beta-Si3N4, P-P pair (P_Si–P_Si), μ_tot(q = +1) = 1 μB, μ_tot(q = 0) = 0 μB, q = 0 in a metastable atomic configuration / DD-r2SCAN + one-dimensional multiphonon theory with HSE06 coupling (remark: one charge is never the lowest (negative U); depends on where the coupling is taken; such values missed their lab check badly, and real capture can be far faster) / direct non-radiative multiphonon capture cross-section for holes at 300 K, defect initially in charge state 0: 1.1e-22 cm²
wurtzite AlN in P6_3mc, No. 186, Sc-H pair (Sc_Al–H_i), overall spin moment 1 μB when the defect charge is 0, 0 μB when it is -1 / HSE06 + one-dimensional multiphonon theory (remark: one charge is never the lowest (negative U); such values missed their lab check badly, and real capture can be far faster) / electron-capture cross section of the 0 charge state at 300 K, direct multiphonon process: 1.7e-21 cm² / electron-capture cross section of the 0 charge state at 150 K, direct multiphonon process: 6.8e-22 cm² / electron-capture cross section of the 0 charge state at 450 K, direct multiphonon process: 9e-21 cm² / nonradiative electron capture coefficient at 300 K, direct multiphonon emission, for a center initially in charge state 0: 3.7e-14 cm³/s / Ea of the electron capture cross section around 300 K, defect initially in charge state 0: 0.08 eV
alpha-Al2O3, substitutional Be impurity at the Al site, overall spin moment 3 μB when the defect charge is +2, 2 μB when it is +1 / r2SCAN + one-dimensional multiphonon theory with HSE06 coupling (remark: the spin is unsure; one charge would lose its carrier to a band; such values missed their lab check badly, and real capture can be far faster) / direct non-radiative multiphonon capture cross-section for holes at 300 K, defect initially in charge state +1: 1e-22 cm²
rutile TiO2 in P42/mnm, Os on Ti's site, net spin 2 μB at charge +2 and 3 μB at charge +1 / HSE06 + one-dimensional multiphonon theory (remark: depends on the cell's size; the host also self-traps holes; from an extrapolated curve; depends on where the coupling is taken; such values missed their lab check badly, and real capture can be far faster) / direct non-radiative multiphonon capture cross-section for holes at 300 K, defect initially in charge state +1: 8.8e-18 cm² / direct non-radiative multiphonon capture cross-section for holes at 150 K, defect initially in charge state +1: 8.5e-18 cm² / direct non-radiative multiphonon capture cross-section for holes at 450 K, defect initially in charge state +1: 1e-17 cm² / direct multiphonon hole capture coefficient at 300 K for the defect in charge state +1: 6.3e-11 cm³/s / Ea of the hole-capture cross-section σp(T) around 300 K (initial charge state q = +1): 0.01 eV